r2SCAN+D3(BJ) run on AgCu3Zn4 (space group P4/mmm), -1.5% uniaxial strain along [001] (remark: doubtful: the k-mesh, or the interpolation on it, may be too coarse) finished: energy difference ΔE with respect to the unstrained lattice = 0.702 meV/atom, uniaxial stress (tension positive) = -0.960 GPa
PET-MAD-S 1.6 (machine-learned potential) run on Ag3AuIn8 intermetallic (space group #72) finished: mean atomic volume = 22.5 Å³/atom
MACE-MPA-0 (machine-learned potential) run on Sr3AsClBr2 (space group #123) finished: incompressibility = 30 GPa
r2SCAN+D4 run on C6H9FO4 (space group #19), under 6 GPa pressure finished: calculated Eg^dir = 4.517 eV